Formula; System; Theory; Separation between the aluminum atom and each of its 4 nearest silicon atoms [angstrom]; Spring constant along the Al–Si axis for each of the 4 nearest Si atoms [eV/Å²]
elemental silicon-I; substitutional aluminum dopant, in the q = -1 charge state; HSE06; 2.41; 7.8